crystal, symmetry, system, method, result
orthorhombic AuRb₃Br₂, Immm, -, SG4, theoretical minimum direct band gap 3.439 eV
trigonal Ca₂SF₂, P3̄m1, +3% shear strain between [0001] and [1-100], HSEsol, theoretical minimum direct band gap 4.652 eV; E_strain 2.470 meV/atom; shear stress component 1.558 GPa